bare Ru(0001) slab, reaction MoO2(acac)2 → MoO2(acac)* + acac* (MoO2(acac)2 = bis(acetylacetonato)dioxomolybdenum), 1.57 nm² cell / r²SCAN+rVV10 (remark: an unconfirmed saddle) / lower limit of the transition-state imaginary frequency: 121 cm-1
β-Si3N4(0001) with 6.0 OH and 6.0 NH per nm², reaction Mo(PhEt)2 → Mo(PhEt)* + PhEt (Mo(PhEt)2 = bis(ethylbenzene)molybdenum), 1.50 nm² cell / r²SCAN+rVV10 (remark: the slab has a lower form) / lower limit of the transition-state imaginary frequency: 67 cm-1